Calculated properties

Ni3CuAl6 [P3m1], +1.5% shear strain between [1-100] and [0001] by EAM (force field) -> energy relative to the unstrained cell 0.208 meV/atom, shear stress 0.280 GPa
orthorhombic tridymite (silica) [C222₁], +1.8% shear strain between [001] and [100] by BKS (force field) -> energy relative to the unstrained cell 0.418 meV/atom, shear stress 0.500 GPa
wurtzite indium antimonide, +3.38% shear strain between [11-20] and [0001] by HSE06 (remark: doubtful: the k-mesh, or the interpolation on it, may be too coarse) -> energy relative to the unstrained cell 2.883 meV/atom, shear stress 0.758 GPa
beta-molybdenum digermanide, +2.4% biaxial strain in the (100) plane by PET-OMat-S (machine-learned potential) -> energy relative to the unstrained cell 15.67 meV/atom, mean in-plane stress, positive in tension 6.487 GPa